When Al3LaTe6 (P2/c) is calculated with r2SCAN+rVV10, the calculated density is 4.96 g cm⁻³, the signed distance to the hull of all other phases (positive above) is 6 meV per atom and the cohesive energy is 3.91 eV/atom. When Be2La2GeSi (P-6m2) is calculated with DFT-r2SCAN, the formation energy from the elements is -0.65 eV/atom. When Ti2Se3 (R-3) is calculated with DFT-r2SCAN, the atomic volume is 22.4 Å³ per atom. We ran r2SCAN+rVV10 on Sn3O5 (P2/m) and found that its atomic volume is 13.7 Å³ per atom.